| compound | case | theory | remark | result |
|---|---|---|---|---|
| SiH2(NEt2)2 adsorbed on α-cristobalite SiO2(101) with 4.9 single silanols per nm² | molecularly adsorbed at 0.61 per nm² | r²SCAN+rVV10 | - | q$_{ads}$ (Bader, net) 0.12 e; VL shift upon adsorption -0.83 eV |
| AlMe3 adsorbed on hydroxylated tetragonal SrTiO3(001), SrO-ended, with 3.3 OH that bridge two Sr and 3.3 lattice OH per nm² | molecularly adsorbed at 0.83 per nm² | r²SCAN+rVV10 | the real surface's reconstruction is left out; the surface is metastable, as it has a lower form; a bond of the surface opens | q$_{ads}$ (Bader, net) 0.00 e; VL shift upon adsorption 0.70 eV |
| adsorbed BHOC(CH$_{3}$)(CHC(CH$_{3}$)(O)) on Rh(211) | - | rev-vdW-DF2 | a bond is so stretched that an adsorbate may be little more than its pieces; some starts fell apart, so it may be short-lived | total net Bader charge summed over the adsorbate atoms -0.39 e; adsorption-induced work function shift Δφ for a surface area of 1.07 nm² per adsorbate -0.40 eV; wavenumber of the stiffest harmonic adsorbate mode 3035 cm-1 |
| CH$_{2}$C(CH)C(CH$_{2}$)O adsorbed on the Ru (10-11) facet | - | rev-vdW-DF2 | - | total net Bader charge summed over the adsorbate atoms -1.06 e; adsorption-induced work function shift Δφ for a surface area of 0.93 nm² per adsorbate -0.70 eV; wavenumber of the stiffest harmonic adsorbate mode 3115 cm-1 |